[r2SCAN+rVV10] bare Cu(100) following bromine adsorption, 15.8 × 10¹⁴ cm⁻² Br added, removal of one surface atom as CuBr2(g), 1.01 nm² cell (remark: not checked against measurements; a rebuilt layer, which a real surface needn't reach; an upper bound): lowest removal energy found among the sites, with any ligands supplied by the surface = 2.60 eV
[r2SCAN+rVV10] initially clean monoclinic ZrO2(-111) with 1.5 O per nm² each replaced by 2 Cl, removal of one surface atom as ZrCl4(g), 1.33 nm² cell (remark: not checked against measurements; an upper bound): lowest removal energy found among the sites, with any ligands supplied by the surface = 8.75 eV